Computed values

r2SCAN+U run on AgTiF6 (space group P-1) finished: net magnetic moment = 0.00 μB per atom
r2SCAN run on BaPd2Sb2 (space group P4/nmm) finished: net magnetic moment = 0.00 μB per atom